Computed values

CoCu2Al4 (C2/m) (+3% biaxial strain in the (001) plane) was studied in r²SCAN, where its length of lattice vector a equals 8.590 Å, its lattice parameter b equals 2.857 Å, its c equals 7.607 Å, its ρ_calc equals 5.228 g cm⁻³, its mean NN distance equals 2.538 Å and its shortest Cu nearest-neighbour distance equals 2.612 Å. Within SevenNet-l3i5 (machine-learned potential), Ga2AsSb (R3m) is found to have an average volume per atom of 26.4 Å3/atom. CsRbNa4As2 (Pmm2) was studied in HSE06 (remark: doubtful: it includes the strain energy of another functional's geometry), where its heat of formation equals -0.42 eV/atom. BaIn2B2O7 (No. 63) was studied in SevenNet-l3i5 (machine-learned potential), where its lowest Γ-point phonon frequency excluding acoustic modes (imaginary reported as negative) equals 26.80 1/cm. Within LDA, Zn4AtI7 (Cm) is found to have a theoretical smallest valence-to-conduction band gap at the same k-point of 1.414 eV. Within r2SCAN+D3(BJ)-ATM, copper silver iridium bromide (CuAgIrBr6) (No. 146) is found to have an average volume per atom of 25.4 Å3/atom. Within HLE16, NaGaPH (No. 186) is found to have a median energy of optical excitations of 5.454 eV. Within LAK, Cu2MoO4 (Fd-3m) is found to have a theoretical bandgap energy of 1.11 eV. Within PBEsol+DMFT, Fe2IrRh3Pt3 intermetallic (No. 8) (+0.5% (010) biaxial strain) (remark: not the ground state) is found to have a theoretical bandgap energy of 0.00 eV. Within HSE06, sodium gold carbide (NaAuC2) (No. 123) (+2% (001) biaxial strain, out-of-plane dimension fixed) is found to have a mean NN distance of 1.816 Å, a shortest Au nearest-neighbour distance of 1.987 Å and a maximum first-shell Au–neighbour separation r_max of 1.987 Å. B2Cl3I3 (No. 174) was studied in HSE06+D3, where its average volume per atom equals 39.3 Å3/atom. C4H5N3O2 (No. 1) (-1.5% axial strain in the [100] direction) was studied in HSE06+BSE, where its ground-state direct-exciton binding energy equals 2.713 eV and its lowest bright exciton energy equals 2.311 eV. Within LDA, CH3Cl (No. 14) (remark: doubtful: the cells may differ in a second way, such as a distortion that only some of them made, so their differences needn't come from the stated change) is found to have a conduction-band effective mass of 2.31 m0. VCr7 intermetallic (No. 139) (under 2 GPa pressure) was studied in r2SCAN+rVV10, where its average volume per atom equals 11.4 Å3/atom. cobalt silver germanide (Co2AgGe4) (No. 166) was studied in PET-OMat-S (machine-learned potential), where its isotropic shear modulus μ (Hill approximation) equals 41.76 GPa, its VRH-averaged elastic modulus E equals 110.5 GPa, its elastic constant C11 equals 160.4 GPa, its elastic constant C12 equals 86.05 GPa, its elastic constant C13 equals 63.32 GPa and its elastic constant C33 equals 192.4 GPa. Within PBEsol, IrCo2Pt2 intermetallic (No. 85) (cell parameters taken from IrCo2Ni2) is found to have a net magnetization of 0.36 Bohr magnetons per atom. Y4Rh3Pt intermetallic (No. 123) (+2% (110) biaxial strain) was studied in PBEsol, where its DOS near EF (about ±0.2 eV) equals 0.502 states/eV per atom and its mean in-plane stress σ∥ (positive = tensile) equals 3.312 GPa. Within PET-OMat-S (machine-learned potential), titanium molybdenum aluminum carbide (TiMoAlC) (No. 164) is found to have a lowest Γ-point phonon frequency excluding acoustic modes (imaginary reported as negative) of 88.14 1/cm. Cs2AgSbF6 (No. 225) was studied in r²SCAN, where its average volume per atom equals 19.7 Å3/atom. Within LDA, TiMn2Al intermetallic (No. 123) (remark: doubtful: it includes the strain energy of another functional's geometry) is found to have a heat of formation of -0.29 eV/atom. Within MACE-MPA-0 (machine-learned potential), lead vanadium oxide (PbV2O6) (No. 162) is found to have an average volume per atom of 13.3 Å3/atom. PtFe6Ni7 (P4/mmm) was studied in BEEF-vdW, where its spin polarization near the Fermi level equals -51.01 % and its maximum site-projected spin moment equals 2.705 μB. Within PET-OMat-S (machine-learned potential), KAgTlAlS4 (No. 82) is found to have an isotropic shear modulus μ (Hill approximation) of 8.36 GPa, a VRH-averaged elastic modulus E of 23.39 GPa, an elastic constant C11 of 56.57 GPa, an elastic constant C12 of 33.78 GPa, an elastic constant C13 of 34.52 GPa and an elastic constant C33 of 38.54 GPa. Within PBEsol, rubidium lithium holmium fluoride (Rb2LiHoF6) (No. 225) is found to have a heat of formation of -3.30 eV/atom.